According to r²SCAN, an O atom (bonded to 3 In and 1 Ga; 3.99 Å from the defect) at interstitial H (charge +1; as a hydroxyl; nearest metals Ga at 2.3 Å, Ga at 2.3 Å, Zn at 2.5 Å, In at 2.9 Å and In at 3.0 Å) in a-InGaZnO4 at a low density of 5.53 g/cm³ (remark: not checked against measurements; a learned potential made the glass; includes a lasting rearrangement of the glass; without the cell's charged background, about 0.2 eV higher per unit of positive charge; with the core hole its sign may differ) has an initial-state O 1s core-level binding energy shift relative to the O average in the defect-free film of 0.04 eV and an initial-state ΔBE(O 1s) vs. the same atom without the defect of 0.08 eV.